DFT results

* cubic double perovskite Ba2MgWO6: PBE+D3 formation energy -2.84 eV per atom
* Bi7O5F11 in C2, #5: DFT (LDA) formation energy -2.28 eV per atom
* pyrite-type OsS2: revPBE formation energy -0.25 eV per atom [measured: formation enthalpy = -34.9 kcal/mol (298 K)]
* anti-NiAs-type CrH: vdW-DF2 formation energy 0.17 eV per atom [measured: formation enthalpy = -6 kJ/mol (298 to 423 K)]